r2SCAN meta-GGA predicts that YLaAgCu in #216 has a density of electronic states g(E) within roughly 0.2 eV on either side of the Fermi level of 0.679 states/eV per atom, a polarization-averaged intraband plasma energy of 4.813 eV and a ρ0λ averaged over transport directions of 12.33 10⁻¹⁶ Ω m².

HISS predicts that NbTi₂Mo₅ in #139 (in the unit cell of NbW₂Mo₅) has a density of electronic states g(E) within roughly 0.2 eV on either side of the Fermi level of 1.000 states/eV per atom.

DFT-LDA predicts that YGa₄AlP₆ in #156 (remark: doubtful) has a CBM effective mass of 0.91 m_e.

mBEEF gives Ir₄Bi₄TeSe₃ in #146 a theoretical minimum direct energy gap of 1.019 eV.

vdW-DF predicts that Ba₂Zn₂SiPb in #187 has a volume per atom of 33 A^3/atom.

PET-OMAD-S (machine-learned potential) predicts that GaAl4N5 in Imm2 has a G_Hill of 111.4 GPa, a VRH Young's modulus of 280.0 GPa, a Poisson's ratio (Hill) of 0.257, a hardness (Vickers, empirical estimate) of 16.82 GPa, a longitudinal wave velocity of the polycrystalline aggregate of 9.397 km/s and a transverse elastic wave velocity in the polycrystal of 5.376 km/s.

DFT (PBEsol) gives Cd₃Mg₄S₆Se in #160 a lowest ω_opt(Γ) (< 0 if imaginary) of 24.87 1/cm, a direction-averaged optical dielectric constant of 5.050, a n∞ (orientational average) of 2.247 and a birefringence Δn (ne − no) of -0.021.

PET-MAD-S 1.6+D3(BJ) (machine-learned potential) predicts that In2Ga3Sb5 in I-4m2 has a volume per atom of 31 A^3/atom.